{"compound": "ligand swap between (COD)PtH(CH3) and SiH4 in the gas phase, forming (COD)PtH2 + SiH3CH3", "system": "cod: 1,5-cyclooctadiene", "method": "ωB97X-D3(BJ)", "transition-state entropy at 298 K and 1 bar (relative to the separated reactants, singlet path, step 1 of 2) [J/(mol K)]": -162.0, "zero-point contribution to the transition-state enthalpy (relative to the separated reactants, singlet path, step 1 of 2) [kJ/mol]": 8.9}
{"compound": "bimolecular gas-phase exchange SiH2I2 + TiCl4 → SiHClI2 + TiHCl3", "method": "ωB97X-D3(BJ)", "transition-state entropy at 298 K and 1 bar (relative to the separated reactants, singlet path) [J/(mol K)]": -167.4, "zero-point contribution to the transition-state enthalpy (relative to the separated reactants, singlet path) [kJ/mol]": 4.0}
{"compound": "bimolecular gas-phase exchange NbI5 + BCl3 → NbClI4 + BCl2I", "method": "ωB97X-D3(BJ)", "transition-state entropy at 298 K and 1 bar (relative to the separated reactants, singlet path, step 1 of 2) [J/(mol K)]": -178.0, "zero-point contribution to the transition-state enthalpy (relative to the separated reactants, singlet path, step 1 of 2) [kJ/mol]": 0.6}
{"compound": "gas-phase protolysis MoCp2Cl2 + N2H4 → Mo(NH2NH)Cp2Cl + HCl", "method": "ωB97X-D3(BJ)", "transition-state entropy at 298 K and 1 bar (relative to the separated reactants, singlet path, step 1 of 2) [J/(mol K)]": -180.5, "zero-point contribution to the transition-state enthalpy (relative to the separated reactants, singlet path, step 1 of 2) [kJ/mol]": 6.2}